r2SCAN meta-GGA run on tetragonal SrLiZnAs2 [I-4m2, tetragonal], lattice fixed to that of SrPdZnAs2 finished: average nearest-neighbor distance = 2.698 angstrom, average Li-site bond length (4 nearest neighbors) = 2.545 angstrom
r2SCAN+SOC run on cubic ordered GeTe0.75Se0.25 [Pm-3m, cubic] finished: cell volume per atom = 25.6 Å3/atom
MS2 run on antifluorite dipotassium hexachlororhenate (remark: not the ground state) finished: maximum site-projected spin moment = 2.243 μB [measured: ordered moment = 2.6 μB (for Re, neutron diffraction)]
vdW-DF-C09 run on Ge3Se2S [Amm2], -0.8% biaxial strain in the (001) plane finished: mean density of states in a window of roughly ±0.2 eV centred on EF = 0.079 states/eV per atom
DFT (PBEsol) run on tetragonal Sr2SnTiO6 [P4/mmm, tetragonal] (remark: doubtful) finished: direction-averaged hole mass mh (harmonic mean) = 1.071 m_e
TASK run on monoclinic RbAlP [C2/m, monoclinic], -1.6% [010] uniaxial strain finished: effective mass of electrons = 0.66 m_e
LDA+SOC run on gamma′-TiCo3 finished: mean density of states in a window of roughly ±0.2 eV centred on EF = 1.449 states/eV per atom, maximum site-projected spin moment = 0.137 μB, largest magnitude of the atomic orbital moment μL = 0.010 μB
evGW0@r2SCAN run on trigonal ordered In0.5Al0.5As [P3m1, trigonal] finished: calculated Eg = 1.55 eV
MGGAC run on tetragonal FeCo3Al2 [P4/mmm, tetragonal], +0.5% [001] uniaxial strain finished: magnetic moment = 0.88 Bohr magnetons per atom
DFT (PBEsol) run on tetragonal Hf3Mn2Ag [P4/mmm, tetragonal] finished: E_f = -0.17 eV/atom
HSE06 hybrid DFT run on 1T-hafnium(IV) sulfide finished: calculated minimum vertical band gap = 2.772 eV
DFT (PBEsol) run on tetragonal Ca2MoO5 [I4mm, tetragonal] finished: cell volume per atom = 17.5 Å3/atom